Calculated properties

When Ti7ZrC2N2 (space group Imm2) is calculated with r²SCAN, the density of states within about 0.4 eV of the Fermi energy is 0.551 states/eV per atom, the largest normal-mode wavenumber at the simulation cell's Brillouin-zone center is 675.1 1/cm and the formation energy referenced to the Cmmm phases of Zr4CN and Ti4CN is 24.19 meV atom⁻¹.

When Ag4PdCu (space group C2/m) is calculated with PET-MAD-S 1.6 (machine-learned potential), the wavenumber of the lowest-lying optical phonon at the Brillouin zone centre (negative if imaginary) is 80.38 1/cm.